tetragonal C4 Ge2 Si1 Sn1 in I-4, no. 82 was studied in r²SCAN+D3(BJ), where its enthalpy of formation equals 0.28 eV atom⁻¹.
tetragonal Hf1 Zn3 Zr2 in P4/mmm, no. 123 was studied in r²SCAN+rVV10, where its enthalpy of formation equals -0.30 eV atom⁻¹.
orthorhombic Ir4 Pb1 Sn3 in Imm2, no. 44 was studied in r²SCAN, where its enthalpy of formation equals -0.15 eV atom⁻¹.
Within HSE, Ga6PAs2Sb3 in Cm is found to have an enthalpy of formation of -0.33 eV atom⁻¹.